Calculated properties

Crystal, Space group, Functional, Energy of mixing from AgFeRh4Al2 and AgFeRh4Ga2 in the P4/mmm structure [meV/atom], Poisson's ratio (Hill average), Longitudinal speed of sound in a polycrystal [km/s], Transverse speed of sound in a polycrystal [km/s], Elastic Debye temperature [K]
Ag2Fe2Rh8Al3Ga, I4/mmm, DFT (PBEsol), 1.867, 0.339, 5.605, 2.770, 386.9